According to B3LYP-D4/C-PCM, INT2 for aqueous H3PO4-assisted Si–N hydrolysis of the Si3N4 model cluster Si(NHSiH3)(NH2)2-NHSiH3 (3 further explicit waters, etchant at 1 mol/L, associative path; at this point: adduct) has a silicon–nitrogen separation along the bond to the leaving group of 1.713 angstrom, an internuclear separation R(Si–O) of the new bond of 1.873 angstrom and a ∠(new ligand–central atom–leaving group) of 92 deg.
According to B3LYP-D4/C-PCM, the fifth transition state in the aqueous cleavage of the Si-N bond of Si(OSiH3)(NH2)2-NHSiH3 (a cluster model of silicon oxynitride) by water (helped by H3PO4) (3 further explicit waters, etchant at 1 mol/L, associative path; at this point: Si-O breaks) has a silicon–nitrogen separation along the bond to the leaving group of 1.726 angstrom and an imaginary frequency magnitude of 33 cm^-1.
At the B3LYP-D4/C-PCM level, TS1 for H2SO4-assisted Si–N hydrolysis of Si(NH2)2(OH)-NHSiH3 (Si3N4 cluster model) in water (3 further explicit waters, etchant at 1 mol/L, its parts already together, associative path; at this point: Si-O forms) shows a silicon–nitrogen separation along the bond to the leaving group of 1.682 angstrom, an imaginary frequency magnitude of 90 cm^-1, a forming Si–O bond distance of 2.477 angstrom and an angle between the incoming and leaving groups at the reaction center of 84 deg.
According to B3LYP-D4/C-PCM, the second intermediate in the aqueous cleavage of the Si-N bond of Si(NH2)3-N(SiH3)2 (a cluster model of silicon nitride) by NH2OH (by its O) (3 further explicit waters, etchant at 1 mol/L, associative path; at this point: adduct) has a silicon–nitrogen separation along the bond to the leaving group of 1.766 angstrom, an internuclear separation R(Si–O) of the new bond of 1.689 angstrom and a ∠(new ligand–central atom–leaving group) of 113 deg.
According to ωB97X-D3(BJ), the transition state of the gas-phase reaction HN(CH3)2 + Si(OH)3(Si(OH)3) → SiH(OH)3 + Si(OH)3(N(CH3)2) (singlet path, step 2 of 2; second reactant: a molecular model of an oxygen vacancy, which is an Si-Si bond; surface modeled: silica) has a distance between the Si and N atoms that become bonded in the reaction of 1.81 angstrom and a MBO(Si–N) for the bond formed during the reaction of 0.86.
At the B3LYP-D4/C-PCM level, the first transition state in the aqueous cleavage of the Si-N bond of SiF3-NHSiH3 (a cluster model of silicon nitride) by F⁻ (3 further explicit waters, etchant at 1 mol/L, associative path; at this point: Si-F forms) (remark: the vibrations don't confirm a saddle) shows a silicon–nitrogen separation along the bond to the leaving group of 1.661 angstrom, an imaginary frequency magnitude of 27 cm^-1, a forming Si–F bond distance of 3.151 angstrom and an angle between the incoming and leaving groups at the reaction center of 61 deg.
According to B3LYP-D4/C-PCM, the first transition state in SiCN hydrolysis in liquid water, modeled as Si-N bond breaking in the Si(CH3)(NH2)2-NHSiH3 cluster (3 further explicit waters, in pure water, associative path; at this point: Si-O forms) has a silicon–nitrogen separation along the bond to the leaving group of 1.721 angstrom, an imaginary frequency magnitude of 144 cm^-1, a forming Si–O bond distance of 2.481 angstrom and an angle between the incoming and leaving groups at the reaction center of 79 deg.
According to B3LYP-D4/C-PCM, the third transition state in the aqueous cleavage of the Si-N bond of Si(OH)3-NH2 (a cluster model of silicon nitride) by acid hydrolysis with H3O⁺ (6 further explicit waters, etchant at 1 mol/L, associative path; at this point: Si-N breaks) has a silicon–nitrogen separation along the bond to the leaving group of 2.602 angstrom and an imaginary frequency magnitude of 92 cm^-1.